Computed values

r²SCAN predicts that Zn2GeTe4 (I-42m) has an enthalpy of formation of -0.33 eV/atom.

r2SCAN+rVV10 gives Pb3Si (P-4m2) an enthalpy of formation of 0.39 eV/atom.

r2SCANh gives chalcopyrite GaAgTe2 a magnetic moment per atom of 0.00 μB per atom.

r²SCAN gives In5KS8 (C2/m) a density ρ of 4.30 g/cc, an energy above the convex hull of competing phases of -2 meV/atom and a crystal binding energy relative to isolated atoms of 3.49 eV/atom.

GGA-PBEsol gives the Nb2Cu3O8 (01-1) surface (P-1) a specific surface energy of 0.60 J m⁻².

rev-vdW-DF2 predicts that Mo15Zr8TeO64 (Cm) has a magnetic moment per atom of 0.00 μB per atom.

r²SCAN predicts that Cu3PdLa3 (Cmcm) has a volume per atom of 22.2 A^3/atom.

r2SCAN+rVV10 predicts that FeNa4O4 (P-1) has a computed E_gap of 1.15 eV.

r²SCAN gives Sr2ZnUO6 (P21/c) a density ρ of 6.89 g/cc, an energy above the convex hull of competing phases of 35 meV/atom and a crystal binding energy relative to isolated atoms of 5.77 eV/atom.

derived from HSE06, and from the study of doping limits (r2SCAN, against HSE06's band edges) gives orthorhombic Sr2Si an energy difference between the n-type and p-type doping limits of 1.54 eV.

r²SCAN predicts that Ir2Sc3Ge3 (Cmcm) has a density ρ of 8.63 g/cc, an energy above the convex hull of competing phases of 36 meV/atom, a crystal binding energy relative to isolated atoms of 5.71 eV/atom and a N(E_F) of 0.36 per eV per atom.

r²SCAN predicts that the (110) surface of PtIn (C2/m) has a specific surface energy of 1.14 J m⁻².